Formula; Case; Method; Remark; Result
a-SiO₂, surface OH number density = 4.1 per nm²; etch step (*O)3Si(OH) + HF(g) + H2O(g) → (*O)3SiF + H2O(g) + H2O(g) (HF replacing OH, with H2O as the proton's relay), Si site with initial Si–O bond lengths of 1.59, 1.61, 1.64 and 1.65 Å, cell area 1.45 nm²; rev-vdW-DF2//r²SCAN+rVV10; "not checked against measurements; one patch of a glass that a learned potential made; one site of one small amorphous model; the surface is metastable, as it has a lower form"; "coadsorption energy of the two molecules before reaction (negative = bound) -1.32 eV; net reaction energy including product desorption, relative to the separated reactants -0.24 eV; ΔE from separated reactants to adsorbed products, prior to desorption -0.77 eV; desorption energy of the two gaseous products together 0.53 eV"
rutile TiO₂(110) after surface fluorination to a terminal F coverage of 5.2/nm² and a bridging F coverage of 5.2/nm²; etch step *TiF2 + *O + HF(g) + HF(g) → *TiF2-F + *O-H + HF(g) (HF splitting its H-F bond over TiF2 and O, with a second HF as the proton's relay), 1.15 nm² cell, site where one titanium atom initially has bonds of 1.86, 1.90, 1.90 and 2.02 Å to oxygen and 1.97 and 1.97 Å to fluorine; HSE06-D3(BJ)//r²SCAN+rVV10; "not checked against measurements; sensitive to the slab's thickness; the surface is metastable, as it has a lower form"; "coadsorption energy of the two molecules before reaction (negative = bound) -0.58 eV; net reaction energy including product desorption, relative to the separated reactants 0.63 eV; ΔE from separated reactants to adsorbed products, prior to desorption 0.33 eV"